Simulation summary

## P on Si's site near the interface of SiO2 on Si0.75Ge0.25(001) strained to Si, at a depth of 1.1 Å in amorphous SiO₂ from interface 1, 4-fold coordinated by O
HISS results
remark: one site in one model; shallow levels aren't counted
defect charge q stable over the whole Si₀.₇₅Ge₀.₂₅ bandgap: 1 e